Computed values

At the optB88-vdW//rev-vdW-DF2 level, V₂P [Pnma, #62] (remark: not checked against measurements) shows an enthalpy of formation (from solid V and black phosphorus) of -0.76 eV/atom.
According to r2SCAN+rVV10//rev-vdW-DF2, TaI₅ [Pnma, #62] (remark: not checked against measurements) has an enthalpy of formation (from solid Ta and I₂ gas) of -0.86 eV/atom.